| crystal | system | method | remark | stiffened longitudinal acoustic velocity along c [km s⁻¹] |
|---|---|---|---|---|
| wurtzite-structure GaN with 12.5% cation-site occupancy by zirconium and 4.17% charge-compensating metal-site vacancies | zero stress, one Ga40Zr6N48 special quasirandom structure (SQS) | r2SCAN | not checked against measurements | 7.13 |